YS in #194, started as NiAs type / PET-OMat-S (machine-learned potential) / energy of formation: -1.91 eV per atom
thortveitite-type In₂Ge₂O₇ in #12, +1.5% shear strain between [001] and [010] / r²SCAN-L / hole mass (harmonic mean over directions): 1.312 m_e / energy relative to the unstrained cell: 0.548 meV/atom / shear stress: 0.925 GPa
BaRh₂O₆ in #162 / DFT-PBEsol / density of states within about 0.2 eV of the Fermi level: 0.690 states/eV per atom
MnIrPt₆ in #139 / DFT-PBEsol / volume: 14.7 Å³ per atom
InNbCl₅ in #74 / DFT-PBEsol / calculated band gap: 0.00 eV
V₂TiZr₂N₅ in #160, +0.75% uniaxial strain along [0001] / DFT-r2SCAN / lattice constant a: 3.083 Å / lattice constant c: 37.26 Å / density: 6.532 g/cm³ / mean distance to the nearest neighbour: 2.145 Å / shortest distance from V to its first shell of neighbours: 2.113 Å / longest distance from V to its first shell of neighbours: 2.129 Å
RuCo₂Ni₂Si₁₀ in #160, at 3 GPa / DFT-r2SCAN / volume: 12.9 Å³ per atom
Sc₄TiAsTe₂ in #10 / r²SCAN+rVV10 (remark: not the ground state) / calculated band gap: 0.00 eV